First-principles data

* equilibrium [WOF<sub>5</sub>]⁻(aq) + H<sub>2</sub>O ⇌ [WOF<sub>5</sub>(OH)]²⁻(aq) + H⁺(aq): ωB97M-V/SMD//B3LYP-D4 with 12 explicit outer waters plus a DLPNO-CCSD(T) correction found without them (remark: the same calculation in ωB97M-V/SMD missed its lab check; the method's mean absolute error on like measurements is 1.9 log units) pKa at 25 °C 8.7
* a-In–Ga–Zn–O with cation ratio In:Ga:Zn = 2:1:2, In atom (bonded to 6 O at 2.11 to 2.23 Å), defect-free, melt-quenched sample 2: LAK on r²SCAN geometries (remark: such values missed their lab check, which had only other elements; a learned potential made the glass) quadrupole coupling C_Q of ¹¹⁵In 119 MHz
* H2O adsorbed on bare WC(0001), ending in W, coverage 1.14 per nm², intact: rev-vdW-DF2 (remark: the same calculation in r2SCAN+rVV10 missed its lab check) adsorption energy (negative if bound) -0.75 eV
* In on Ta's site in amorphous Ta36Si14N50, mean over sites: RPBE on r²SCAN geometries (remark: not checked against measurements; a learned potential made the glass; some hops differ from the host atom's; only 1 site gave a value; sites were chosen for an easy hop of the host's atom) binding energy to a neighbouring Ta vacancy (positive if they attract) 0.94 eV
* the reaction Mo(C6H6)(CO)* → Mo(C6H6)* + CO* on Mo(110) precovered with 8.0 O per nm², 1.12 nm² cell: harmonic transition-state theory on RPBE//rev-vdW-DF2 (remark: the layer rearranges into a higher form than its reference, and a lower one may exist; the barrier may be too high, as the path starts above the reactants' lowest state) log10 of the forward rate constant in s⁻¹ (200 °C) 0.3, log10 of the forward rate constant in s⁻¹ (300 °C) 2.4, log10 of the forward rate constant in s⁻¹ (400 °C) 3.9
* a-HfO<sub>2</sub> slab with 6.7 surface OH per nm², reaction C3H9Si* + H2O → C3H10OSi + H* at a full inhibitor layer of methoxytrimethylsilane (bound by SiMe3(OMe) + H* → SiC3H9* + CH4O; 2.5 per nm²), A = 1.19 nm² per cell: r²SCAN+rVV10 (remark: one patch of a glass that a learned potential made) Bader charge of the reacting Si atom at the transition state 3.04 e, Bader charge of the reacting H atom at the transition state 0.63 e
* H_i in a-In-Ga-Zn-O (In:Ga:Zn = 1:3:6), charge +1, hydroxyl O bonded to Zn at 1.94, 2.03 and 2.07 Å, next O at 1.54 Å from H: r²SCAN (remark: a learned potential made the glass; this method's wavenumbers just missed their lab check) harmonic O-H stretch wavenumber 2658 cm-1, O-H bond length 1.020 Å, Bader charge of H 0.62 e
* adsorbate-free W (110) facet, C atom (in C5O5W; bonded to O and W, and to 3 W of the surface; C-O 1.38 Å, C-W 2.25 Å, C-surface W 2.09 to 2.27 Å) of reacted W(CO)6 (split into C5O5W (on W) and CO (on W)), surface coverage 0.88 nm⁻²: r²SCAN ΔSCF on r²SCAN+rVV10 geometries (remark: its lab check passed, but had no case like this; other products may be lower) core-level C 1s binding energy (from the Fermi level, calibrated to one measured line) 284.32 eV
* fragmentation of an isolated SiH(SiH<sub>3</sub>)<sub>2</sub> molecule into SiH<sub>3</sub>SiH⁻ and SiH<sub>3</sub> upon electron attachment: B2GP-PLYP-D3(BJ)//ωB97X-D3(BJ) (remark: not checked against measurements) thermochemical threshold energy at 0 K 1.05 eV
* reaction iPr-amd* + HI* → HiPr-amd* + I* on Co(0001), HiPr-amd: N,N'-diisopropylacetamidine, iPr-amd: N,N'-diisopropylacetamidinate: optB88-vdW//rev-vdW-DF2 (remark: not checked against measurements) reaction energy (each species adsorbed separately) -1.67 eV
* a-InGaZnO<sub>4</sub> at a low density of 4.75 g/cm³, O atom (neighbours In at 2.06 Å (which has 4 O), In at 2.16 Å (5 O), Zn at 2.16 Å (4 O), In at 2.34 Å (6 O); 2.42 Å from the defect) at an O vacancy (charge +2; the missing O was bonded to 2 In and 2 Zn; nearest metals Zn at 1.9 Å, Zn at 2.3 Å, In at 2.3 Å, In at 3.0 Å and Zn at 3.3 Å): LAK ΔSCF on r²SCAN geometries (remark: not checked against measurements; a learned potential made the glass; the structure isn't a minimum in HSE06; includes a lasting rearrangement of the glass; without the cell's charged background, about 0.2 eV higher per unit of positive charge) core-level O 1s binding-energy shift (relative to its element's mean in the defect-free film) -0.06 eV
* Rh [No. 225], unsupported 1.71-nm-thick nanosheet with (100) faces, made, number of atomic layers N = 9: RPBE on rescaled r²SCAN geometries density of states at the Fermi level 1.47 states/(eV atom)
* pseudomorphic W on Mo(110): PBEsol (remark: the same calculation in r2SCAN+rVV10 missed its lab check on wetting) energy per atom to add monolayer 1 from the unstrained bulk metal (negative if it wets) 0.15 eV, energy per atom to add monolayer 2 from the unstrained bulk metal 0.03 eV, energy per atom to add monolayer 3 from the unstrained bulk metal 0.02 eV, change in surface energy from the first monolayer, against the bulk metal 0.34 J/m², binding energy per atom of the first monolayer against free atoms (positive if bound) 9.00 eV, energy per atom to bury the first monolayer under the substrate's top layer -0.14 eV
* NH<sub>3</sub>-mediated In–As bond hydrolysis in In(OH)<sub>2</sub>(H<sub>2</sub>O)–AsH<sub>2</sub> (InAs cluster model) in water, 3 further explicit waters, etchant at 1 mol/L, an alternative to the lowest path found, hydrolysis: ωB97M-V/C-PCM//B3LYP-D4 (remark: this method missed its lab check; the metal has fewer neighbors than in many solids, so may react far more easily than its film; the metal may hold too few waters; ωB97M-V's barriers on metals are below measured ones) Gibbs energy barrier at 25 °C (largest rise from the reactants or any minimum reached first) 137.0 kJ/mol
* reaction P(SiH<sub>3</sub>)(g) + e⁻ → P⁻(g) + SiH<sub>3</sub>⁺(g) + e⁻: CCSD(T)//ωB97X-D3(BJ) (remark: not checked against measurements) thermochemical threshold energy at 0 K 9.95 eV
* a free-standing (110) film of 8 cation layers cut from polar orthorhombic (Pca21) ZrO2, polar axis c, with 3 HCl taken up on each face per 37 Å² cell: one-shot HSE06 on r²SCAN+rVV10 orbitals and geometries (remark: not checked against measurements) surface energy (mean of both faces, relative to the crystal and free HCl at 0 K) -0.29 J/m2, energy relative to the bulk monoclinic (P21/c) phase and free HCl at 0 K -21.1 meV per cation, energy of the crystal that it was cut from relative to the bulk monoclinic (P21/c) phase 62.4 meV per cation, energy change from the bare film (per HCl taken up, negative if favorable) -1.407 eV
* Cl in place of Ni at the Σ = 7 (321) symmetric tilt grain boundary (tilt axis [-111]) in CsCl-type NiAl, 0.92 nm² per solute atom: PBEsol (remark: not checked against measurements) Rice-Wang change in the work of separation per solute atom (negative if embrittling) (solute at its most stable site on either fracture surface) -3.75 eV
* the Σ3 (110)/(114)[1-10] asymmetric tilt grain boundary in fcc Ir: RPBE (remark: the same calculation in r2SCAN missed its lab check) grain boundary energy 1.035 J/m²
* isolated neutral Cr–Hg atom pair, lowest electronic state found, unrestricted calculation: scalar-relativistic ωB97M-V (remark: unlike r2SCAN's) net number of unpaired spins (1.2 Å apart) 2, net number of unpaired spins (1.3 Å apart) 4, net number of unpaired spins (1.6 Å apart) 4
* gallium arsenide (GaAs), vacancy on the Ga sublattice (VGa), charge -2, spin 1/2, about C3v symmetry, nucleus: Ga with 4 As at 2.45 to 2.48 Å, 2.45 Å from the atom with the most spin, mean of 3 alike: PBEsol on HSE06 geometries (remark: sensitive to the k-mesh) net spin on the atom (in its Voronoi cell) 0.016 electrons
* rhodium silicide (Rh<sub>2</sub>Si) [No. 62], Rh lattice sites left vacant at random, 6.2 defects per 100 lattice sites, i.e. 9% of the Rh sublattice, static lattice, directionally averaged: LDA + Kubo-Greenwood on PBEsol geometries (remark: not checked against measurements; may be somewhat high, as the method gives the perfect crystal a resistivity too; the perfect host distorts too) residual resistivity 118 μΩ cm, residual resistivity per defect concentration 19 μΩ cm per % of sites
* amorphous Si<sub>3</sub>N<sub>4</sub> with surface densities of 4.3 NH<sub>2</sub> and 4.3 NH per nm², reaction [C2H3O2]* + MoOF4 → F* + [C2H3O2]MoOF3 at a full inhibitor layer of acetic acid (bound by AcOH + NH2* → C2H3O2* + NH3; 4.3 per nm²), less one molecule per cell,, A = 1.16 nm² per cell: optB88-vdW//r²SCAN+rVV10 (remark: not checked against measurements; its edge-sharing tetrahedra may be unusually reactive; one patch of a glass that a learned potential made; the slab has a lower form) reaction energy (from the separated reactants to the adsorbed products) -1.16 eV, reaction energy (from the separated reactants to the separated products) -0.25 eV
* gaseous Ge(OEt), name: ethoxogermanium: ωB97M-V without VV10//ωB97X-D3(BJ) dipole moment 1.11 D
* ordered Hf<sub>0.5</sub>Zr<sub>0.5</sub>O<sub>2</sub> [No. 65], P substitutional on Hf (PHf): DD-RSH-CAM distance from the P atom to its nearest neighbour, O (charge +1) 1.54 Å, displacement of the P atom from the lattice site (charge +1) 0.70 Å, distance from the P atom to its nearest neighbour, O (charge -1) 1.64 Å, displacement of the P atom from the lattice site (charge -1) 0.59 Å